First-principles data

non-crystalline HfO$_2$ with an areal fluorine density of 6.7 atoms nm⁻², reaction F* + HfCl4 → Cl* + HfFCl3 at a full inhibitor layer of aniline (bound by aniline → aniline*; 3.3 per nm²), less one molecule per cell,, 10 Pa gas pressure, 1.19 nm² cell by transition-state theory on HSE06-D3(BJ)//r2SCAN+rVV10 (remark: not checked against measurements; one patch of a glass that a learned potential made; the slab has a lower form; with estimated vibrations) → log10 of the net rate per site in s⁻¹ at 150 °C, ignoring competing reactions 4.2, log10 of the net rate per site in s⁻¹ at 250 °C, ignoring competing reactions 4.1, log10 of the net rate per site in s⁻¹ at 350 °C, ignoring competing reactions 4.1